First-principles data

Calculations on Ar in an interstitial position in arsenic triselenide (As₂Se₃) in C2/m, #12 with DD-RSH-CAM (remark: this charge state isn't settled) yield a shortest Ar–Se separation, defect charge 0 of 2.93 Å.